Simulation summary

1. Mg4Au2Zn (No. 166): r2SCAN field gradient Vzz (Au) -0.54 ×10²¹ V/m², field gradient's asymmetry (Au) 0.00, quadrupole coupling size (Au) 7.19 MHz, highest NQR line (Au) 3.60 MHz
2. Yb2ZnOsO6 (No. 12): r2SCAN field gradient Vzz (Os) -4.16 ×10²¹ V/m², field gradient's asymmetry (Os) 0.95
3. V2Pd3Au2 (No. 2): r2SCAN field gradient Vzz (Au) 4.51 ×10²¹ V/m², field gradient's asymmetry (Au) 0.79
4. CaIrGa2Al2 (No. 51): r2SCAN field gradient Vzz (Ir) -1.22 ×10²¹ V/m², field gradient's asymmetry (Ir) 0.98